formula  space group  system  method  remark  net spin moment of the cell [μB]  largest spin moment on one atom [μB]
delafossite CuGaO2  R-3m  Au substituting for Ga, 14.3% Au  r2SCAN+D3(BJ)-ATM  -  2  0.801
CaInCl3  Cmcm  neutral H interstitial, 30-site supercell  r2SCAN+rVV10  -  1  0.173
lead zirconate titanate 50/50  Pmm2  substitutional F on the O site (next to 2 Ti), F doping level: 16.7%  optB88-vdW  -  0.968  0.832
beta-beryllium monoxide  -  substitutional P on the O site, on 1 of 16 sublattice sites  r²SCAN  -  1  0.307
caesium zirconium chloride  Fm-3m  neutral native Zr interstitial, 36-site supercell  r²SCAN  doubtful: the moment doesn't fit the electron count, so bands are partly filled on this k-mesh  2.496  1.320
zinc-blende gallium mononitride  F-43m  substitutional Au on the Ga site, on 1 of 16 sublattice sites  GGA-PBEsol  -  2  0.516
Na2LaYSe4  P2/m  Br substituting for Se (next to 1 La, 3 Na and 2 Y), 1 in 16  GGA-PBEsol  doubtful  0.224  0.020
InGaAl2N4  I-4  substitutional Zn on the Al site (site 1 of 2), on 1 of 8 sublattice sites  GGA-PBEsol  doubtful  0.332  0.054
orthorhombic copper metagermanate  -  substitutional P on the Ge site, on 1 of 6 sublattice sites  rVV10  not the ground state  5  0.594
M-type LuTaO4  C2/c  Ru substituting for Lu, 1 in 4  r²SCAN  -  1  0.739
Rb2PdH6  Fm-3m  neutral H vacancy, 36-site supercell  r²SCAN  -  1  0.191
SrBiVO5  P-1  Cl substituting for O (site 3 of 5), 1 in 20  r²SCAN  -  1  0.161
Sn3GeSi6  Cm  substitutional P on the Si site (site 3 of 6), on 1 of 18 sublattice sites  HSE  doubtful  0.500  0.035
Cu2CdGeTe4  I-42m  substitutional Y on the Cd site, on 1 of 4 sublattice sites  GGA-PBEsol  doubtful  0.452  0.060
ZrVAt6  P-31m  neutral Zr-on-At antisite, 24-atom cell  r2SCAN+D3(BJ)  -  8  2.637
NaReF6  Fm-3m  Mo substituting for Re, 1 in 4  HSE  -  7  1.719